HSE06 gives a (11-20)-oriented slab of Ag3Pt (t_film ≈ 8 Å, surface ∥ parent {110}_cubic, outermost Ag → Au) an electron work function of 4.77 eV.
PBEsol gives the (010) surface of UCdO4 (space group Cmmm) (10.6 Å film) an EA of 4.87 eV.
MS-B86bl gives P substituting for Se (site 1 of 3) in CdHgSeTe (space group P3m1) (1 in 9) (remark: doubtful: it includes the strain energy of another functional's geometry) a ΔE_sub of 1.40 eV.
TM predicts that HfTiRh2Si2 (space group Pmn21) has a volume of 14.9 Å^3/atom.
MACE-MPA-0 (machine-learned potential) gives a half-Heusler GeNiTi(110) slab (space group #216) (d_slab = 5.9 Å) an E_surf of 1.79 J/m2.
PBEsol gives a tetragonal As2FeU(100) slab (space group #129) (d_slab = 5.9 Å) an electron work function of 3.76 eV.
LDA gives a triclinic I2PdSe(010) slab (space group #2) (d_slab = 12.8 Å) (remark: doubtful: it includes the strain energy of another functional's geometry) an E_surf of 0.58 J/m2.
HISS predicts that a trigonal As2YbZn2(11-20) slab (space group #164) (d_slab = 8.3 Å) has a calculated lowest direct band-gap energy E_dir of 1.530 eV.